We ran CHGNet 0.3.0+D3(BJ) (machine-learned potential) on indium(II) sulfide (C2/m) (+3% biaxial strain in the (010) plane) (remark: doubtful: it relaxed to a cell whose proportions differ from the given one's by over 8%) and found that its E(ε) − E(0) is 1.037 meV per atom and its mean biaxial stress (tension positive) is 0.185 GPa. We ran r2SCAN on BeZnSTe (Cm) (+1.6% biaxial strain in the (001) plane, other dimensions held) and found that its E(ε) − E(0) is 4.800 meV per atom and its mean biaxial stress (tension positive) is 2.345 GPa. When PbFCl-type BaFBr (+2.4% uniaxial strain along [110], other dimensions held) is calculated with PBEsol, the E(ε) − E(0) is 2.602 meV per atom and the uniaxial stress (+ tensile, − compressive) is 1.613 GPa. We ran MACE-MPA-0 (machine-learned potential) on In$_{6}$PAs$_{5}$ (Cm) (-3% biaxial strain in the (100) plane) and found that its E(ε) − E(0) is 9.878 meV per atom and its mean biaxial stress (tension positive) is -1.847 GPa. We ran PET-OMAD-S (machine-learned potential) on Cd$_{3}$Hg$_{3}$S$_{5}$Se (P3m1) (-3% biaxial strain in the (0001) plane, other dimensions held) and found that its E(ε) − E(0) is 19.71 meV per atom and its mean biaxial stress (tension positive) is -4.351 GPa. We ran PBE on TiSO$_{5}$ (Pnma) (+1.6% biaxial strain in the (100) plane) and found that its E(ε) − E(0) is 2.855 meV per atom and its mean biaxial stress (tension positive) is 2.293 GPa. When ordered CdSe$_{0.5}$Te$_{0.5}$ (P3m1) (-1% uniaxial strain along [1-100]) is calculated with AM05, the E(ε) − E(0) is 0.405 meV per atom and the uniaxial stress (+ tensile, − compressive) is -0.414 GPa. We ran r2SCAN+SOC on BaCaTi$_{2}$O$_{6}$ (Fm-3m) (-1.5% biaxial strain in the (111) plane) and found that its E(ε) − E(0) is 6.859 meV per atom and its mean biaxial stress (tension positive) is -6.160 GPa. When HgZn4S5 (R3m) (+2.4% shear strain between [0001] and [11-20]) is calculated with PET-MAD-S 1.6 (machine-learned potential), the E(ε) − E(0) is 0.870 meV per atom and the tangential stress is 0.571 GPa. When ordered W$_{0.75}$Mo$_{0.25}$Se$_{2}$ (P-6m2) (-3% biaxial strain in the (0001) plane, other dimensions held) is calculated with PBE+D3(BJ), the E(ε) − E(0) is 28.52 meV per atom and the mean biaxial stress (tension positive) is -8.079 GPa. We ran PET-MAD-S 1.6 (machine-learned potential) on W$_{2}$MoO$_{9}$ (Cmmm) (+1% uniaxial strain along [010]) and found that its E(ε) − E(0) is 1.550 meV per atom and its uniaxial stress (+ tensile, − compressive) is 3.300 GPa. We ran PBE on GeHf2O6 (C222) (+1.5% biaxial strain in the (100) plane) and found that its E(ε) − E(0) is 2.409 meV per atom and its mean biaxial stress (tension positive) is 1.242 GPa. We ran PBE on Ba$_{2}$ZrTiO$_{6}$ (P4/mmm) (+1% uniaxial strain along [110]) and found that its E(ε) − E(0) is 0.971 meV per atom and its uniaxial stress (+ tensile, − compressive) is 2.377 GPa. We ran MACE-MPA-0+D3(BJ) (machine-learned potential) on Mo3WS5Se3 (P3m1) (+1.6% biaxial strain in the (0001) plane) and found that its E(ε) − E(0) is 8.194 meV per atom and its mean biaxial stress (tension positive) is 4.271 GPa. We ran CHGNet 0.3.0 (machine-learned potential) on CoPtNi (Imm2) (+1.5% uniaxial strain along [100]) and found that its E(ε) − E(0) is 1.064 meV per atom and its uniaxial stress (+ tensile, − compressive) is 1.788 GPa. We ran PET-MAD-S 1.6 (machine-learned potential) on ordered In$_{0.5}$Ga$_{0.5}$Te (I222) (-4.5% biaxial strain in the (001) plane, other dimensions held) and found that its E(ε) − E(0) is 26.02 meV per atom and its mean biaxial stress (tension positive) is -3.359 GPa. We ran r2SCAN on Pb$_{3}$S$_{2}$Se (I4/mmm) (+1.5% uniaxial strain along [001], other dimensions held) and found that its E(ε) − E(0) is 2.408 meV per atom and its uniaxial stress (+ tensile, − compressive) is 1.802 GPa. When silicon(IV) oxide (C2/c) (-1.5% uniaxial strain along [010]) is calculated with non-SCC DFTB (tight binding), the E(ε) − E(0) is 0.396 meV per atom and the uniaxial stress (+ tensile, − compressive) is -0.610 GPa. When La$_{3}$FeAl$_{2}$O$_{9}$ (P4/mmm) (+1.6% biaxial strain in the (001) plane) is calculated with PET-OMat-S (machine-learned potential), the E(ε) − E(0) is 4.773 meV per atom and the mean biaxial stress (tension positive) is 3.654 GPa. When TiW$_{6}$ (Fmmm) (+2.4% biaxial strain in the (001) plane) is calculated with GFN1-xTB (tight binding), the E(ε) − E(0) is 27.31 meV per atom and the mean biaxial stress (tension positive) is 9.960 GPa. We ran MACE-MPA-0 (machine-learned potential) on ordered ZnS$_{0.6}$Se$_{0.4}$ (R3m) (+3% biaxial strain in the (10-10) plane, other dimensions held) and found that its E(ε) − E(0) is 16.73 meV per atom and its mean biaxial stress (tension positive) is 3.853 GPa. When ordered PbS$_{0.5}$Se$_{0.5}$ (P2/m) (-1% biaxial strain in the (010) plane) is calculated with PBEsol, the E(ε) − E(0) is 1.821 meV per atom and the mean biaxial stress (tension positive) is -1.092 GPa. We ran MACE-MPA-0 (machine-learned potential) on Hf$_{2}$CoNi$_{3}$Si$_{4}$ (C222) (-3% uniaxial strain along [100]) and found that its E(ε) − E(0) is 8.778 meV per atom and its uniaxial stress (+ tensile, − compressive) is -7.171 GPa. When InGa$_{3}$Al$_{2}$N$_{6}$ (P-4m2) (+1.5% biaxial strain in the (001) plane) is calculated with MACE-MPA-0 (machine-learned potential), the E(ε) − E(0) is 3.442 meV per atom and the mean biaxial stress (tension positive) is 3.044 GPa. We ran GFN1-xTB (tight binding) on Ag2HgI4 (I-4) (+2.4% biaxial strain in the (001) plane, other dimensions held) and found that its E(ε) − E(0) is 3.645 meV per atom and its mean biaxial stress (tension positive) is 0.598 GPa. When Ge13Si3 (Cm) (-0.5% uniaxial strain along [010]) is calculated with GFN1-xTB (tight binding), the E(ε) − E(0) is 0.190 meV per atom and the uniaxial stress (+ tensile, − compressive) is -0.497 GPa. We ran PET-MAD-S 1.6 (machine-learned potential) on CdZnSeTe (P3m1) (-4.5% uniaxial strain along [1-100]) and found that its E(ε) − E(0) is 10.01 meV per atom and its uniaxial stress (+ tensile, − compressive) is -2.378 GPa. We ran SevenNet-l3i5 (machine-learned potential) on Sn$_{2}$Si$_{3}$C$_{4}$Ge (Cm) (+1% biaxial strain in the (001) plane) and found that its E(ε) − E(0) is 2.454 meV per atom and its mean biaxial stress (tension positive) is 2.576 GPa. When Hf$_{2}$NbO$_{6}$ (P-3m1) (-2.4% uniaxial strain along [0001]) is calculated with MACE-MPA-0 (machine-learned potential), the E(ε) − E(0) is 2.973 meV per atom and the uniaxial stress (+ tensile, − compressive) is -3.691 GPa. When Cu2ZnSnS4 (I-4) (+2% biaxial strain in the (001) plane) is calculated with CHGNet 0.3.0 (machine-learned potential), the E(ε) − E(0) is 2.137 meV per atom and the mean biaxial stress (tension positive) is 0.741 GPa. When NiSe2 (Pa-3) (-3% biaxial strain in the (111) plane) is calculated with PET-OMat-S (machine-learned potential), the E(ε) − E(0) is 13.44 meV per atom and the mean biaxial stress (tension positive) is -4.380 GPa. When RhGe (Pnma) (+1.2% shear strain between [001] and [010]) is calculated with PET-OMAD-S (machine-learned potential), the E(ε) − E(0) is 0.387 meV per atom and the tangential stress is 0.771 GPa.